{"compound": "Zr₃Cu₄Ge₂", "space_group": "P6̄2m", "system": "at the r2SCAN equilibrium geometry", "method": "r²SCAN+SOC + Boltzmann transport with a constant relaxation time", "remark": "the same calculation in r2SCAN missed its lab check on Hall coefficients for a constant mean free path", "ordinary Hall effect (OHE) coefficient in a weak a-axis magnetic field at 295 K (negative for electrons) [×10⁻¹⁰ m³/C]": -2.64, "ordinary weak-field Hall coefficient at 295 K with the field along the c axis (negative for electron-like carriers) [×10⁻¹⁰ m³/C]": -0.110, "direction-averaged ordinary low-field Hall coefficient RH at 295 K (negative for electrons) [×10⁻¹⁰ m³/C]": -1.80}
{"compound": "SrCd₂Ga₂", "space_group": "I4/mmm", "system": "at the r2SCAN equilibrium geometry", "method": "r²SCAN + Boltzmann transport with a constant relaxation time", "remark": "this method missed its lab check on Hall coefficients for a constant mean free path", "ordinary Hall effect (OHE) coefficient in a weak a-axis magnetic field at 295 K (negative for electrons) [×10⁻¹⁰ m³/C]": 1.10, "ordinary weak-field Hall coefficient at 295 K with the field along the c axis (negative for electron-like carriers) [×10⁻¹⁰ m³/C]": 0.014, "direction-averaged ordinary low-field Hall coefficient RH at 295 K (negative for electrons) [×10⁻¹⁰ m³/C]": 0.741}
{"compound": "ZrMoGe", "space_group": "Pnma", "system": "r²SCAN geometry, b < a < c setting", "method": "PBEsol + Boltzmann transport with a constant relaxation time", "remark": "the same calculation in r2SCAN missed its lab check on Hall coefficients for a constant mean free path; a component's sign depends on the scattering that is assumed", "ordinary Hall effect (OHE) coefficient in a weak a-axis magnetic field at 295 K (negative for electrons) [×10⁻¹⁰ m³/C]": -0.596, "normal Hall coefficient at 295 K (low field along b, negative for n-type conduction) [×10⁻¹⁰ m³/C]": -5.05, "ordinary weak-field Hall coefficient at 295 K with the field along the c axis (negative for electron-like carriers) [×10⁻¹⁰ m³/C]": -1.13, "direction-averaged ordinary low-field Hall coefficient RH at 295 K (negative for electrons) [×10⁻¹⁰ m³/C]": -2.26}
{"compound": "alpha-Zr", "space_group": "P63/mmc", "system": "r2SCAN structure", "method": "r²SCAN + Boltzmann transport with a constant mean free path", "remark": "this method missed its lab check", "ordinary Hall effect (OHE) coefficient in a weak a-axis magnetic field at 295 K (negative for electrons) [×10⁻¹⁰ m³/C]": -2.91, "ordinary weak-field Hall coefficient at 295 K with the field along the c axis (negative for electron-like carriers) [×10⁻¹⁰ m³/C]": 0.925, "direction-averaged ordinary low-field Hall coefficient RH at 295 K (negative for electrons) [×10⁻¹⁰ m³/C]": -1.63}
{"compound": "Li₇Pb₂", "space_group": "P3̄m1", "system": "at the r2SCAN equilibrium geometry", "method": "PBEsol + Boltzmann transport with a constant mean free path", "remark": "the same calculation in r2SCAN missed its lab check; so anisotropic that a polycrystal's value can lie far from the mean", "ordinary Hall effect (OHE) coefficient in a weak a-axis magnetic field at 295 K (negative for electrons) [×10⁻¹⁰ m³/C]": 9.62, "ordinary weak-field Hall coefficient at 295 K with the field along the c axis (negative for electron-like carriers) [×10⁻¹⁰ m³/C]": 8.06, "direction-averaged ordinary low-field Hall coefficient RH at 295 K (negative for electrons) [×10⁻¹⁰ m³/C]": 9.10}
{"compound": "TiP-type ZrAs", "space_group": "P63/mmc", "system": "r2SCAN structure", "method": "PBEsol + Boltzmann transport with a constant mean free path", "remark": "the same calculation in r2SCAN missed its lab check", "ordinary Hall effect (OHE) coefficient in a weak a-axis magnetic field at 295 K (negative for electrons) [×10⁻¹⁰ m³/C]": -9.56, "ordinary weak-field Hall coefficient at 295 K with the field along the c axis (negative for electron-like carriers) [×10⁻¹⁰ m³/C]": -8.53, "direction-averaged ordinary low-field Hall coefficient RH at 295 K (negative for electrons) [×10⁻¹⁰ m³/C]": -9.22}
{"compound": "TiP-type HfP", "system": "at the r2SCAN equilibrium geometry", "method": "r²SCAN + Boltzmann transport with a constant relaxation time", "remark": "this method missed its lab check on Hall coefficients for a constant mean free path", "ordinary Hall effect (OHE) coefficient in a weak a-axis magnetic field at 295 K (negative for electrons) [×10⁻¹⁰ m³/C]": -18.1, "ordinary weak-field Hall coefficient at 295 K with the field along the c axis (negative for electron-like carriers) [×10⁻¹⁰ m³/C]": -6.39, "direction-averaged ordinary low-field Hall coefficient RH at 295 K (negative for electrons) [×10⁻¹⁰ m³/C]": -14.2}
{"compound": "YAgSn", "space_group": "P6₃mc", "system": "at the r2SCAN equilibrium geometry", "method": "LAK + Boltzmann transport with a constant mean free path", "remark": "the same calculation in r2SCAN missed its lab check; the mean Hall coefficient's sign depends on the scattering that is assumed; so anisotropic that a polycrystal's value can lie far from the mean", "ordinary Hall effect (OHE) coefficient in a weak a-axis magnetic field at 295 K (negative for electrons) [×10⁻¹⁰ m³/C]": -33.8, "ordinary weak-field Hall coefficient at 295 K with the field along the c axis (negative for electron-like carriers) [×10⁻¹⁰ m³/C]": 7.87, "direction-averaged ordinary low-field Hall coefficient RH at 295 K (negative for electrons) [×10⁻¹⁰ m³/C]": -19.9}
{"compound": "V2Al5Ge5", "space_group": "Cmcm", "system": "r2SCAN structure, axes a < c < b", "method": "r²SCAN+SOC + Boltzmann transport with a constant mean free path", "remark": "the same calculation in r2SCAN missed its lab check; the mean Hall coefficient's sign depends on the scattering that is assumed", "ordinary Hall effect (OHE) coefficient in a weak a-axis magnetic field at 295 K (negative for electrons) [×10⁻¹⁰ m³/C]": 0.958, "normal Hall coefficient at 295 K (low field along b, negative for n-type conduction) [×10⁻¹⁰ m³/C]": -4.56, "ordinary weak-field Hall coefficient at 295 K with the field along the c axis (negative for electron-like carriers) [×10⁻¹⁰ m³/C]": 2.01, "direction-averaged ordinary low-field Hall coefficient RH at 295 K (negative for electrons) [×10⁻¹⁰ m³/C]": -0.530}
{"compound": "TiAl3-type NbGa₃", "system": "at the r2SCAN equilibrium geometry", "method": "PBEsol + Boltzmann transport with a constant mean free path", "remark": "the same calculation in r2SCAN missed its lab check", "ordinary Hall effect (OHE) coefficient in a weak a-axis magnetic field at 295 K (negative for electrons) [×10⁻¹⁰ m³/C]": -13.2, "ordinary weak-field Hall coefficient at 295 K with the field along the c axis (negative for electron-like carriers) [×10⁻¹⁰ m³/C]": 27.0, "direction-averaged ordinary low-field Hall coefficient RH at 295 K (negative for electrons) [×10⁻¹⁰ m³/C]": 0.212}
{"compound": "Pd₃TlH", "space_group": "Pm3̄m", "system": "at the r2SCAN equilibrium geometry", "method": "PBEsol + Boltzmann transport with a constant relaxation time", "remark": "the same calculation in r2SCAN missed its lab check on Hall coefficients for a constant mean free path; the mean Hall coefficient's sign depends on the scattering that is assumed", "ordinary low-field Hall coefficient RH at 295 K (negative for electrons) [×10⁻¹⁰ m³/C]": -7.66}
{"compound": "CsCl-type LuCd", "method": "PBEsol + Boltzmann transport with electron-phonon scattering", "remark": "the same calculation in r2SCAN missed its lab check on Hall coefficients for a constant mean free path; may not be converged", "ordinary low-field Hall coefficient RH at 295 K (negative for electrons) [×10⁻¹⁰ m³/C]": -0.147, "Hall mobility limited by electron-phonon scattering at T = 295 K [cm²/(V s)]": 0.79}
{"compound": "YHg₃", "space_group": "P6₃/mmc", "system": "at the r2SCAN equilibrium geometry", "method": "PBEsol + Boltzmann transport with a constant relaxation time", "remark": "the same calculation in r2SCAN missed its lab check on Hall coefficients for a constant mean free path; the mean Hall coefficient's sign depends on the scattering that is assumed", "ordinary Hall effect (OHE) coefficient in a weak a-axis magnetic field at 295 K (negative for electrons) [×10⁻¹⁰ m³/C]": -1.57, "ordinary weak-field Hall coefficient at 295 K with the field along the c axis (negative for electron-like carriers) [×10⁻¹⁰ m³/C]": -0.048, "direction-averaged ordinary low-field Hall coefficient RH at 295 K (negative for electrons) [×10⁻¹⁰ m³/C]": -1.06}
{"compound": "HfB₁₂", "space_group": "Fm3̄m", "system": "at the r2SCAN equilibrium geometry", "method": "LAK + Boltzmann transport with a constant relaxation time", "remark": "the same calculation in r2SCAN missed its lab check on Hall coefficients for a constant mean free path", "ordinary low-field Hall coefficient RH at 295 K (negative for electrons) [×10⁻¹⁰ m³/C]": -2.42}
{"compound": "NbNiSi", "space_group": "Pnma", "system": "r2SCAN structure, axes b < a < c", "method": "PBEsol + Boltzmann transport with a constant mean free path", "remark": "the same calculation in r2SCAN missed its lab check; a component's sign depends on the scattering that is assumed", "ordinary Hall effect (OHE) coefficient in a weak a-axis magnetic field at 295 K (negative for electrons) [×10⁻¹⁰ m³/C]": 1.84, "normal Hall coefficient at 295 K (low field along b, negative for n-type conduction) [×10⁻¹⁰ m³/C]": -2.01, "ordinary weak-field Hall coefficient at 295 K with the field along the c axis (negative for electron-like carriers) [×10⁻¹⁰ m³/C]": -4.27, "direction-averaged ordinary low-field Hall coefficient RH at 295 K (negative for electrons) [×10⁻¹⁰ m³/C]": -1.48}
{"compound": "Zr3Cu4Si4", "space_group": "Immm", "system": "r2SCAN structure, axes a < b < c", "method": "PBEsol + Boltzmann transport with a constant relaxation time", "remark": "the same calculation in r2SCAN missed its lab check on Hall coefficients for a constant mean free path", "ordinary Hall effect (OHE) coefficient in a weak a-axis magnetic field at 295 K (negative for electrons) [×10⁻¹⁰ m³/C]": -0.618, "normal Hall coefficient at 295 K (low field along b, negative for n-type conduction) [×10⁻¹⁰ m³/C]": 4.04, "ordinary weak-field Hall coefficient at 295 K with the field along the c axis (negative for electron-like carriers) [×10⁻¹⁰ m³/C]": 7.99, "direction-averaged ordinary low-field Hall coefficient RH at 295 K (negative for electrons) [×10⁻¹⁰ m³/C]": 3.80}
{"compound": "LaRu₂Al₂B", "space_group": "P4/mmm", "system": "at the r2SCAN equilibrium geometry", "method": "PBEsol + Boltzmann transport with a constant mean free path", "remark": "the same calculation in r2SCAN missed its lab check", "ordinary Hall effect (OHE) coefficient in a weak a-axis magnetic field at 295 K (negative for electrons) [×10⁻¹⁰ m³/C]": 8.52, "ordinary weak-field Hall coefficient at 295 K with the field along the c axis (negative for electron-like carriers) [×10⁻¹⁰ m³/C]": 1.41, "direction-averaged ordinary low-field Hall coefficient RH at 295 K (negative for electrons) [×10⁻¹⁰ m³/C]": 6.15}
{"compound": "CsC₈", "space_group": "P6/mmm", "system": "at the r2SCAN equilibrium geometry", "method": "r²SCAN + Boltzmann transport with a constant mean free path", "remark": "this method missed its lab check; so anisotropic that a polycrystal's value can lie far from the mean", "ordinary Hall effect (OHE) coefficient in a weak a-axis magnetic field at 295 K (negative for electrons) [×10⁻¹⁰ m³/C]": -8.21, "ordinary weak-field Hall coefficient at 295 K with the field along the c axis (negative for electron-like carriers) [×10⁻¹⁰ m³/C]": 1.12, "direction-averaged ordinary low-field Hall coefficient RH at 295 K (negative for electrons) [×10⁻¹⁰ m³/C]": -5.10}
{"compound": "LiCu₂P₂", "space_group": "I4/mmm", "system": "at the r2SCAN equilibrium geometry", "method": "LAK + Boltzmann transport with a constant relaxation time", "remark": "the same calculation in r2SCAN missed its lab check on Hall coefficients for a constant mean free path", "ordinary Hall effect (OHE) coefficient in a weak a-axis magnetic field at 295 K (negative for electrons) [×10⁻¹⁰ m³/C]": 2.58, "ordinary weak-field Hall coefficient at 295 K with the field along the c axis (negative for electron-like carriers) [×10⁻¹⁰ m³/C]": 1.51, "direction-averaged ordinary low-field Hall coefficient RH at 295 K (negative for electrons) [×10⁻¹⁰ m³/C]": 2.22}
{"compound": "ZrRhSn", "space_group": "P6̄2c", "system": "at the r2SCAN equilibrium geometry", "method": "LAK + Boltzmann transport with a constant mean free path", "remark": "the same calculation in r2SCAN missed its lab check; so anisotropic that a polycrystal's value can lie far from the mean", "ordinary Hall effect (OHE) coefficient in a weak a-axis magnetic field at 295 K (negative for electrons) [×10⁻¹⁰ m³/C]": -8.63, "ordinary weak-field Hall coefficient at 295 K with the field along the c axis (negative for electron-like carriers) [×10⁻¹⁰ m³/C]": -20.7, "direction-averaged ordinary low-field Hall coefficient RH at 295 K (negative for electrons) [×10⁻¹⁰ m³/C]": -12.7}
{"compound": "Pt3Al", "space_group": "P4/mbm", "system": "r2SCAN structure", "method": "LAK + Boltzmann transport with a constant mean free path", "remark": "the same calculation in r2SCAN missed its lab check; the mean Hall coefficient's sign depends on the scattering that is assumed", "ordinary Hall effect (OHE) coefficient in a weak a-axis magnetic field at 295 K (negative for electrons) [×10⁻¹⁰ m³/C]": -1.62, "ordinary weak-field Hall coefficient at 295 K with the field along the c axis (negative for electron-like carriers) [×10⁻¹⁰ m³/C]": 0.452, "direction-averaged ordinary low-field Hall coefficient RH at 295 K (negative for electrons) [×10⁻¹⁰ m³/C]": -0.931}
{"compound": "Ti₂PbC", "space_group": "P6₃/mmc", "system": "at the r2SCAN equilibrium geometry", "method": "LAK + Boltzmann transport with a constant mean free path", "remark": "the same calculation in r2SCAN missed its lab check; so anisotropic that a polycrystal's value can lie far from the mean", "ordinary Hall effect (OHE) coefficient in a weak a-axis magnetic field at 295 K (negative for electrons) [×10⁻¹⁰ m³/C]": -2.49, "ordinary weak-field Hall coefficient at 295 K with the field along the c axis (negative for electron-like carriers) [×10⁻¹⁰ m³/C]": -1.99, "direction-averaged ordinary low-field Hall coefficient RH at 295 K (negative for electrons) [×10⁻¹⁰ m³/C]": -2.32}
{"compound": "delta-Pd₂Al₃", "system": "at the r2SCAN equilibrium geometry", "method": "HSE06 + Boltzmann transport with a constant mean free path", "remark": "the same calculation in r2SCAN missed its lab check", "ordinary Hall effect (OHE) coefficient in a weak a-axis magnetic field at 295 K (negative for electrons) [×10⁻¹⁰ m³/C]": 1.87, "ordinary weak-field Hall coefficient at 295 K with the field along the c axis (negative for electron-like carriers) [×10⁻¹⁰ m³/C]": 3.15, "direction-averaged ordinary low-field Hall coefficient RH at 295 K (negative for electrons) [×10⁻¹⁰ m³/C]": 2.29}
{"compound": "CaAuIn", "space_group": "Pnma", "system": "r²SCAN geometry, b < a < c setting", "method": "r²SCAN + Boltzmann transport with a constant mean free path", "remark": "this method missed its lab check", "ordinary Hall effect (OHE) coefficient in a weak a-axis magnetic field at 295 K (negative for electrons) [×10⁻¹⁰ m³/C]": 0.736, "normal Hall coefficient at 295 K (low field along b, negative for n-type conduction) [×10⁻¹⁰ m³/C]": -5.25, "ordinary weak-field Hall coefficient at 295 K with the field along the c axis (negative for electron-like carriers) [×10⁻¹⁰ m³/C]": -3.68, "direction-averaged ordinary low-field Hall coefficient RH at 295 K (negative for electrons) [×10⁻¹⁰ m³/C]": -2.73}
{"compound": "NaTl-type LiCd", "space_group": "Fd-3m", "system": "r2SCAN structure", "method": "PBEsol + Boltzmann transport with a constant relaxation time", "remark": "the same calculation in r2SCAN missed its lab check on Hall coefficients for a constant mean free path", "ordinary low-field Hall coefficient RH at 295 K (negative for electrons) [×10⁻¹⁰ m³/C]": 1.22}
{"compound": "Pt5GaP", "space_group": "P4/mmm", "system": "r2SCAN structure", "method": "HSE06 + Boltzmann transport with a constant relaxation time", "remark": "the same calculation in r2SCAN missed its lab check on Hall coefficients for a constant mean free path; the lattice has imaginary phonons at 295 K in one or more functionals; a component's sign depends on the scattering that is assumed", "ordinary Hall effect (OHE) coefficient in a weak a-axis magnetic field at 295 K (negative for electrons) [×10⁻¹⁰ m³/C]": 7.90, "ordinary weak-field Hall coefficient at 295 K with the field along the c axis (negative for electron-like carriers) [×10⁻¹⁰ m³/C]": 8.95, "direction-averaged ordinary low-field Hall coefficient RH at 295 K (negative for electrons) [×10⁻¹⁰ m³/C]": 8.25}
{"compound": "HfNiP", "space_group": "Pnma", "system": "r²SCAN geometry, b < a < c setting", "method": "r²SCAN+SOC + Boltzmann transport with a constant relaxation time", "remark": "the same calculation in r2SCAN missed its lab check on Hall coefficients for a constant mean free path; a component's sign depends on the scattering that is assumed", "ordinary Hall effect (OHE) coefficient in a weak a-axis magnetic field at 295 K (negative for electrons) [×10⁻¹⁰ m³/C]": 2.62, "normal Hall coefficient at 295 K (low field along b, negative for n-type conduction) [×10⁻¹⁰ m³/C]": -0.452, "ordinary weak-field Hall coefficient at 295 K with the field along the c axis (negative for electron-like carriers) [×10⁻¹⁰ m³/C]": 5.32, "direction-averaged ordinary low-field Hall coefficient RH at 295 K (negative for electrons) [×10⁻¹⁰ m³/C]": 2.50}
{"compound": "B2 YCd", "system": "at the r2SCAN equilibrium geometry", "method": "r²SCAN + Boltzmann transport with a constant mean free path", "remark": "this method missed its lab check", "ordinary low-field Hall coefficient RH at 295 K (negative for electrons) [×10⁻¹⁰ m³/C]": 1.58}
{"compound": "MgIr₂", "space_group": "P6₃/mmc", "system": "at the r2SCAN equilibrium geometry", "method": "HSE06 + Boltzmann transport with a constant mean free path", "remark": "the same calculation in r2SCAN missed its lab check", "ordinary Hall effect (OHE) coefficient in a weak a-axis magnetic field at 295 K (negative for electrons) [×10⁻¹⁰ m³/C]": 3.12, "ordinary weak-field Hall coefficient at 295 K with the field along the c axis (negative for electron-like carriers) [×10⁻¹⁰ m³/C]": 1.48, "direction-averaged ordinary low-field Hall coefficient RH at 295 K (negative for electrons) [×10⁻¹⁰ m³/C]": 2.57}
{"compound": "BaAl₂Si₂", "space_group": "I4/mmm", "system": "at the r2SCAN equilibrium geometry", "method": "LAK + Boltzmann transport with a constant relaxation time", "remark": "the same calculation in r2SCAN missed its lab check on Hall coefficients for a constant mean free path; a component's sign depends on the scattering that is assumed", "ordinary Hall effect (OHE) coefficient in a weak a-axis magnetic field at 295 K (negative for electrons) [×10⁻¹⁰ m³/C]": 9.69, "ordinary weak-field Hall coefficient at 295 K with the field along the c axis (negative for electron-like carriers) [×10⁻¹⁰ m³/C]": -5.86, "direction-averaged ordinary low-field Hall coefficient RH at 295 K (negative for electrons) [×10⁻¹⁰ m³/C]": 4.51}
{"compound": "CaIr₂B₂", "space_group": "Fddd", "system": "crystal structure from r²SCAN, cell edges a, b, c in order of increasing length", "method": "r²SCAN + Boltzmann transport with a constant relaxation time", "remark": "this method missed its lab check on Hall coefficients for a constant mean free path; the mean Hall coefficient's sign depends on the scattering that is assumed; so anisotropic that a polycrystal's value can lie far from the mean", "ordinary Hall effect (OHE) coefficient in a weak a-axis magnetic field at 295 K (negative for electrons) [×10⁻¹⁰ m³/C]": 9.87, "normal Hall coefficient at 295 K (low field along b, negative for n-type conduction) [×10⁻¹⁰ m³/C]": 0.849, "ordinary weak-field Hall coefficient at 295 K with the field along the c axis (negative for electron-like carriers) [×10⁻¹⁰ m³/C]": -14.0, "direction-averaged ordinary low-field Hall coefficient RH at 295 K (negative for electrons) [×10⁻¹⁰ m³/C]": -1.08}
{"compound": "L12 LaSn₃", "system": "at the r2SCAN equilibrium geometry", "method": "r²SCAN+SOC + Boltzmann transport with a constant mean free path", "remark": "the same calculation in r2SCAN missed its lab check", "ordinary low-field Hall coefficient RH at 295 K (negative for electrons) [×10⁻¹⁰ m³/C]": 0.757}